Simulation summary

compound; case; method; remark; A_iso(¹¹⁵In) [MHz]; ¹¹⁵In hyperfine interaction along the principal axis of weakest coupling [MHz]; ¹¹⁵In hyperfine coupling tensor principal component (intermediate in magnitude) [MHz]; largest-magnitude principal value of the ¹¹⁵In hyperfine tensor [MHz]
amorphous InGaZnO4 (a-InGaZnO4); "In atom (neighbours O at 2.10, 2.11, 2.12, 2.19 and 2.43 Å; nearest metal Ga at 3.33 Å; 2.53 Å from the defect) at an O vacancy (charge +1; the missing O was bonded to 3 In and 1 Ga; nearest metals In at 2.1 Å, In at 2.3 Å, Ga at 2.3 Å, In at 2.5 Å and Ga at 3.4 Å)"; LAK on r2SCAN geometries; "not checked against measurements; a learned potential made the glass; it may ionize in a larger cell; the isotropic part lacks core polarization; this form is never the stable one in HSE06"; 601; 599; 599; 605
amorphous In-Ga-Zn oxide (In:Ga:Zn = 3:1:1); "In atom (neighbours O at 2.06, 2.08, 2.16, 2.18 and 2.25 Å; nearest metal In at 3.09 Å; 2.36 Å from the defect) at an O vacancy (charge +1; the missing O was bonded to 2 In, 1 Ga and 1 Zn; nearest metals Ga at 1.9 Å, In at 2.4 Å, In at 2.5 Å, Zn at 2.5 Å and In at 3.6 Å)"; r²SCAN; "not checked against measurements; a learned potential made the glass; it may ionize in a larger cell; this method's Ga and In couplings were 30 to 70% too small in two measured radicals; the isotropic part lacks core polarization; this form is never the stable one in HSE06"; 297; 288; 288; 314